Crystal  Space group  Method  Optical birefringence from the HSE06 hybrid functional  n (HSE06)  measured
WTiB2O8  I-4m2, #119  HSE06, on the structure from r²SCAN, of the electrons alone, at long wavelengths  0.004  2.317  -
Li4Br3Cl  I-42m, #121  HSE06, on the structure from r²SCAN+rVV10, of the electrons alone, at long wavelengths  0.000  1.616  -
Au2S  Pn-3m  HSE06, on the structure from r²SCAN+rVV10, of the electrons alone, at long wavelengths  0.000  2.499  -
Aurivillius-phase SrBi2Ta2O9  Cmc21  HSE06, on the structure from r²SCAN, of the electrons alone, at long wavelengths  0.035  2.207  SrBi2Ta2O9 (Cmc21): refractive index = 2.25 (film, at 1064 nm)
cristobalite-type phosphorus oxynitride  I212121, #24  HSE06, on the structure from r²SCAN, of the electrons alone, at long wavelengths  0.133  1.725  -
zincblende beryllium telluride  -  HSE06, on the structure from r²SCAN, of the electrons alone, at long wavelengths  0.000  2.605  refractive index = 2.65 (at 589 nm)
dolomite calcium magnesium carbonate  -  HSE06, on the structure from r²SCAN, of the electrons alone, at long wavelengths  0.167  1.610  size of the birefringence = 0.179 (dolomite, single crystal, at 589 nm, maximum birefringence), refractive index = 1.61 (dolomite, powder, mean index)
Ra(ClO2)2  C2/m  HSE06, on the structure from r²SCAN, of the electrons alone, at long wavelengths  0.254  1.659  -